First-principles data

gamma-tellurium dioxide (P2_12_12_1, orthorhombic) by Meep, on r2SCAN with the gap of HSE06 → metalens zone efficiency at 532 nm 37.7 %
MgTeO4 (P21/c) by Meep, on r2SCAN with the gap of HSE06 → metalens zone efficiency at 532 nm 21 %
CdSc2Se4 (Fd-3m) by Meep, on r2SCAN with the gap of HSE06 → metalens zone efficiency at 532 nm 49.8 %
tetragonal PZT 50/50 (I4mm, tetragonal) by Meep, on r2SCAN with the gap of HSE06 → metalens zone efficiency at 532 nm 57.1 %
monoclinic Rb2Hg(TeO3)2 (C2/m, monoclinic) by Meep, on r2SCAN with the gap of HSE06 → metalens zone efficiency at 532 nm 19.8 %
tetragonal silver perrhenate (I4_1/a, tetragonal) by Meep, on r2SCAN+rVV10 with the gap of HSE06 → metalens zone efficiency at 532 nm 48.1 %
cubic ordered Mg0.75Hg0.25Te (P-43m, cubic), gap: HSE06, wavelength: 532, pitch: 239, height: 266 by an index that was given by hand (remark: with an index that was given by hand) → metalens zone efficiency at 532 nm 78 %, 532 nm refractive index (RI) of the film 2.98, film extinction coefficient at 532 nm 0.00
Cs2TeO3 (P321) by Meep, on r2SCAN+rVV10 with the gap of HSE06 → metalens zone efficiency at 532 nm 16.1 %
tetragonal ordered Ge0.5Si0.5S2 (I-4, tetragonal) by Meep, on r2SCAN with the gap of HSE06 → metalens zone efficiency at 532 nm 52.5 %
orthorhombic calcium titanate (Pnma, orthorhombic) by Meep, on r2SCAN with the gap of HSE06 → metalens zone efficiency at 532 nm 47.5 %
tetragonal strontium hafnate by Meep, on r2SCAN with the gap of HSE06 → metalens zone efficiency at 532 nm 24.8 %
tetragonal Ba4Hf3TiO12 (P4/mmm, tetragonal) by Meep, on r2SCAN with the gap of HSE06 → metalens zone efficiency at 532 nm 33.6 %
double perovskite LiSr2ReO6 (I4/m, tetragonal) by Meep, on r2SCAN+rVV10 with the gap of HSE06 → metalens zone efficiency at 532 nm 50.5 %
Ta2Sb4O11 (P-1) by Meep, on r2SCAN with the gap of HSE06 → metalens zone efficiency at 532 nm 46.6 %